First-principles data

| crystal | system | functional | remark | energy relative to the ferromagnetic start [meV per Mn atom] |
|---|---|---|---|---|
| orthorhombic perovskite MnCaO3 | nonmagnetic calculation | LDA | doubtful: it includes the strain energy of another functional's geometry | 563.5 |